First-principles data

| crystal | space group | system | functional | calculated energy gap [eV] |
|---|---|---|---|---|
| (11-20) Au1 Cu1 Ga2 O4 surface | P-6m2 | slab thickness = 7.5 Å | r2SCAN+D4 | 0.53 |
| ZrRh8Sb2 | Immm | - | r2SCAN | 0.00 |
| Ag1 Al3 Cu1 Sc1 | P6₃/mmc | - | HSE06 | 0.00 |
| C1b MnAuSb | - | - | LDA | 0.00 |